{"compound": "C19H14F2O5", "space_group": "P-1", "method": "r2SCAN+rVV10", "electron effective mass along a direction 17° from [100] [m0]": 5.4, "conduction-band effective mass at 19° from the normal to the (001) plane [m0]": 11}
{"compound": "YCuSnS3", "space_group": "P21/m", "method": "r²SCAN", "electron effective mass along a direction 6° from [100] [m0]": 0.43, "conduction-band effective mass at 6° from the normal to the (001) plane [m0]": 1.2, "electron mass parallel to the b-axis [m0]": 2.2}
{"compound": "tin(IV) fluoride", "space_group": "P21/c", "method": "r2SCAN+rVV10", "electron effective mass in a direction tilted 12 degrees from the c axis [m0]": 0.58, "electron mass parallel to the b-axis [m0]": 0.65, "electron mass in a direction 12° away from the perpendicular to the b–c plane [m0]": 0.67}
{"compound": "K3Y2PuS6", "space_group": "C2/m", "method": "r2SCAN+rVV10", "electron mass parallel to the b-axis [m0]": 6.1, "electron effective mass along a direction 12° from [100] [m0]": 31}
{"compound": "RbFeMo2O8", "space_group": "P-3", "method": "r2SCAN+U", "in-plane (ab) electron effective mass [m0]": 2.6}
{"compound": "C14H16", "space_group": "P-1", "method": "r2SCAN+rVV10", "electron effective mass m* along a direction tilted 10° from the reciprocal axis b* [m0]": 3.8, "electron effective mass in a direction tilted 4 degrees from the c axis [m0]": 4.3, "electron mass in a direction 5° away from the perpendicular to the b–c plane [m0]": 17}
{"compound": "Na3Ca2TaO6", "space_group": "Fddd", "method": "r²SCAN", "me*[100] [m0]": 0.83, "c-axis electron effective mass [m0]": 1.5, "electron mass parallel to the b-axis [m0]": 1.9}
{"compound": "Rb2TlVOF5", "space_group": "I4mm", "method": "r2SCAN+U", "in-plane (ab) electron effective mass [m0]": 18, "c-axis electron effective mass [m0]": 34}
{"compound": "BiCdO2Cl", "space_group": "P21/m", "method": "r2SCAN+rVV10", "electron effective mass along a direction 13° from [100] [m0]": 0.46, "electron mass parallel to the b-axis [m0]": 0.94, "conduction-band effective mass at 13° from the normal to the (001) plane [m0]": 0.96}
{"compound": "PbHS", "space_group": "P21/c", "method": "r2SCAN+rVV10", "c-axis electron effective mass [m0]": 0.18, "electron mass parallel to the b-axis [m0]": 0.21, "effective mass of electrons normal to the (100) plane [m0]": 8.3}
{"compound": "C15H19NO", "space_group": "P-1", "method": "r2SCAN+rVV10", "electron effective mass along a direction 3° from [100] [m0]": 2.9, "c-axis electron effective mass [m0]": 10}
{"compound": "Rb2Pd(NO2)2Cl2", "space_group": "Cmce", "method": "r²SCAN", "c-axis electron effective mass [m0]": 2.1, "electron mass parallel to the b-axis [m0]": 2.3, "me*[100] [m0]": 3.7}
{"compound": "C10H18AgN3O6", "space_group": "P-1", "method": "r2SCAN+rVV10", "electron effective mass in a direction tilted 10 degrees from the c axis [m0]": 23}
{"compound": "HgCdAsBr", "space_group": "Pmma", "method": "r2SCAN+rVV10", "electron mass parallel to the b-axis [m0]": 0.13, "me*[100] [m0]": 0.21, "c-axis electron effective mass [m0]": 0.29}
{"compound": "GaCr(BO3)2", "space_group": "R-3", "method": "r2SCAN+U", "in-plane (ab) electron effective mass [m0]": 5.8, "c-axis electron effective mass [m0]": 9.2}
{"compound": "A-type Lu2O3", "space_group": "P-3m1", "method": "r²SCAN", "in-plane (ab) electron effective mass [m0]": 0.52, "c-axis electron effective mass [m0]": 0.34}
{"compound": "LiAgPd2F6", "space_group": "R3", "method": "r²SCAN", "in-plane (ab) electron effective mass [m0]": 4.9, "c-axis electron effective mass [m0]": 3.0}
{"compound": "Eu3BiO7", "space_group": "P-1", "method": "r²SCAN", "electron effective mass along a direction 11° from [101] [m0]": 14, "electron effective mass along a direction 27° from [1−1−1] [m0]": 19, "effective mass of electrons at an angle of 15° to the crystallographic b axis [m0]": 23}
{"compound": "C10H8N2O2S2Sn", "space_group": "P-1", "method": "r2SCAN+rVV10", "electron mass in a direction 11° away from the perpendicular to the b–c plane [m0]": 2.0, "effective mass of electrons at an angle of 11° to the crystallographic b axis [m0]": 4.3, "electron effective mass in a direction tilted 5 degrees from the c axis [m0]": 5.0}
{"compound": "Sr2GaAsTe5", "space_group": "Cmc21", "method": "r2SCAN+rVV10", "me*[100] [m0]": 0.15, "c-axis electron effective mass [m0]": 0.37, "electron mass parallel to the b-axis [m0]": 0.87}
{"compound": "Fr5Rb3H8", "space_group": "R-3m", "method": "r2SCAN+rVV10", "in-plane (ab) electron effective mass [m0]": 0.44, "c-axis electron effective mass [m0]": 0.42}
{"compound": "FrEuCl3", "space_group": "P4/mbm", "method": "r2SCAN+rVV10", "in-plane (ab) electron effective mass [m0]": 0.37, "c-axis electron effective mass [m0]": 0.38}
{"compound": "CsLiZn2Cl6", "space_group": "C2/c", "method": "r2SCAN+rVV10", "electron effective mass along a direction 23° from [10−1] [m0]": 0.48, "electron effective mass along a direction 16° from [101] [m0]": 0.53, "electron mass parallel to the b-axis [m0]": 0.59}
{"compound": "cadmium diphosphide", "space_group": "I4122", "method": "r²SCAN", "in-plane (ab) electron effective mass [m0]": 0.97, "c-axis electron effective mass [m0]": 0.13}
{"compound": "LiPmTe2", "space_group": "R-3m", "method": "r2SCAN+rVV10", "in-plane (ab) electron effective mass [m0]": 0.36, "c-axis electron effective mass [m0]": 0.44}
{"compound": "Fe15O16", "space_group": "P1", "method": "r2SCAN+U", "effective mass of electrons at an angle of 2° to the crystallographic b axis [m0]": 4.3, "electron mass in a direction 2° away from the perpendicular to the b–c plane [m0]": 6.7}
{"compound": "Mg2NiO4", "space_group": "Imma", "method": "r2SCAN+U", "me*[100] [m0]": 0.83, "electron mass parallel to the b-axis [m0]": 1.1, "c-axis electron effective mass [m0]": 1.7}
{"compound": "barium tellurate", "space_group": "P21/c", "method": "r²SCAN", "electron mass parallel to the b-axis [m0]": 0.53, "conduction-band effective mass at 5° from the normal to the (001) plane [m0]": 0.60, "electron effective mass along a direction 5° from [100] [m0]": 0.73}
{"compound": "YS2", "space_group": "C2/m", "method": "r²SCAN", "electron effective mass along a direction 7° from [10−1] [m0]": 0.23, "electron mass parallel to the b-axis [m0]": 0.84, "electron effective mass along a direction 18° from [101] [m0]": 1.2}
{"compound": "K2SeF6", "space_group": "P-3m1", "method": "r²SCAN", "in-plane (ab) electron effective mass [m0]": 1.3, "c-axis electron effective mass [m0]": 19}
{"compound": "C6H17Cl3GeO2P2", "space_group": "P-1", "method": "r2SCAN+rVV10", "electron effective mass along a direction 7° from [100] [m0]": 3.0, "electron effective mass along a direction 22° from [1−1−1] [m0]": 14, "electron effective mass along a direction 17° from [01−1] [m0]": 30}
{"compound": "SrScS2F", "space_group": "P4/mmm", "method": "r²SCAN", "in-plane (ab) electron effective mass [m0]": 0.29, "c-axis electron effective mass [m0]": 3.0}